First-principles data

stannite Cu$_{2}$HgGeS$_{4}$ (102) in I-42m | r²SCAN | γ$_{surf}$ 0.5 J m-2
ordered CuIn$_{0.5}$Al$_{0.5}$Se$_{2}$ in I-4 | r²SCAN | formation energy per atom -0.7 eV per atom